Calculated properties

PBEsol gives Re_Al in zinc-blende aluminum arsenide in F4̄3m, cubic (1-in-27 replacement) a computed widest gap near the Fermi level of 0.582 eV and a computed gap between filled and empty levels of 0.109 eV. In experiments on undoped AlAs (cubic, F-43m), the band gap is 2.16 eV (indirect).

HISS gives double perovskite Sr₂GdNbO₆ a computed widest gap near the Fermi level of 5.512 eV, a computed gap between filled and empty levels of 5.512 eV and a largest spin moment on one atom of 6.915 μB.

PBEsol predicts that neutral v_N (next to 1 Ge and 3 Si) in SnGe₂Si₃N₈ in Imm2, orthorhombic (supercell size: 28 atoms) has a computed widest gap near the Fermi level of 0.643 eV and a computed gap between filled and empty levels of 0.000 eV.

HSE06 gives neutral antisite vanadium on the sulfur sublattice in Na₂SVO₄F₃ in P1̄, triclinic (supercell size: 44 atoms) (remark: doubtful) a computed widest gap near the Fermi level of 1.223 eV.